{"compound": "CuAl5S8 (copper aluminum sulfide)", "space_group": "No. 216", "method": "a fit to the RPA's screening (on r2SCAN's bands)", "inverse range of the screening [Å⁻¹]": 1.30}
{"compound": "chalcopyrite CuBS2", "method": "a fit to the RPA's screening (on r2SCAN's bands)", "inverse range of the screening [Å⁻¹]": 1.39}
{"compound": "rhombohedral tricalcium silicate", "method": "a fit to the RPA's screening (on r2SCAN's bands)", "inverse range of the screening [Å⁻¹]": 1.41}
{"compound": "ScRh3O6 (scandium rhodium oxide)", "space_group": "No. 146", "method": "a fit to the RPA's screening (on r2SCAN's bands)", "inverse range of the screening [Å⁻¹]": 1.47}
{"compound": "BeI2 (beryllium iodide)", "space_group": "No. 33", "method": "a fit to the RPA's screening (on r2SCAN's bands)", "inverse range of the screening [Å⁻¹]": 1.17}
{"compound": "1T'''-molybdenum(IV) sulfide", "method": "a fit to the RPA's screening (on r2SCAN's bands)", "inverse range of the screening [Å⁻¹]": 1.35}
{"compound": "CuNbO3", "space_group": "R3c", "method": "a fit to the RPA's screening (on r2SCAN's bands)", "inverse range of the screening [Å⁻¹]": 1.42}
{"compound": "Li3Mg2ZnAs3 (lithium magnesium zinc arsenide)", "space_group": "No. 44", "method": "a fit to the RPA's screening (on r2SCAN's bands)", "inverse range of the screening [Å⁻¹]": 1.15}
{"compound": "magnesium metasilicate post-perovskite", "space_group": "No. 63", "method": "a fit to the RPA's screening (on r2SCAN's bands)", "inverse range of the screening [Å⁻¹]": 1.56}
{"compound": "CsZnAuTe2 (cesium zinc gold telluride)", "space_group": "No. 67", "method": "a fit to the RPA's screening (on r2SCAN's bands)", "inverse range of the screening [Å⁻¹]": 1.14}
{"compound": "dreyerite (bismuth orthovanadate)", "method": "a fit to the RPA's screening (on r2SCAN's bands)", "inverse range of the screening [Å⁻¹]": 1.31}
{"compound": "ScRhO3 (scandium rhodium oxide)", "space_group": "No. 148", "method": "a fit to the RPA's screening (on r2SCAN's bands)", "inverse range of the screening [Å⁻¹]": 1.48}
{"compound": "SbBO6Te", "space_group": "No. 143", "method": "a fit to the RPA's screening (on r2SCAN's bands)", "inverse range of the screening [Å⁻¹]": 1.39}
{"compound": "Cs8Zn3BeTi4O16", "space_group": "P1", "method": "a fit to the RPA's screening (on r2SCAN's bands)", "inverse range of the screening [Å⁻¹]": 1.31}
{"compound": "Hg2Zn3S5 (mercury zinc sulfide)", "space_group": "No. 5", "method": "a fit to the RPA's screening (on r2SCAN's bands)", "inverse range of the screening [Å⁻¹]": 1.25}
{"compound": "NaK2TeSe2Cl", "space_group": "No. 38", "method": "a fit to the RPA's screening (on r2SCAN's bands)", "inverse range of the screening [Å⁻¹]": 1.15}